r2SCAN run on NpRh₂GaSi in P4/nmm finished: enthalpy of formation = -0.93 eV per atom
PBE run on EuMg₂Pd in Cmcm finished: enthalpy of formation = -0.50 eV per atom
r2SCAN run on KBaMnFeS4 in C2 finished: enthalpy of formation = -1.41 eV per atom
PBE run on K₂SrP₄O₁₂ in I4̄ finished: enthalpy of formation = -2.39 eV per atom
r²SCANh run on CaMn₄O₈ in C2/m finished: enthalpy of formation = -2.22 eV per atom
r²SCANh run on K₃TaS₄ in Pnma finished: enthalpy of formation = -1.51 eV per atom
r²SCAN+rVV10 run on BaSiSe3 in C2/m finished: enthalpy of formation = -1.32 eV per atom
r2SCAN run on Y2PtSn in P21/m finished: enthalpy of formation = -1.12 eV per atom
PBE run on Tl₃SbS₄ in P1̄ finished: enthalpy of formation = -0.30 eV per atom
r2SCAN run on Ta2Ni2In in P4/mbm finished: enthalpy of formation = -0.15 eV per atom
r²SCAN+rVV10 run on α-Na₂MgPb finished: enthalpy of formation = -0.24 eV per atom
r²SCAN+rVV10 run on Ni₂SbTe₂ in P6₃/mmc finished: enthalpy of formation = -0.28 eV per atom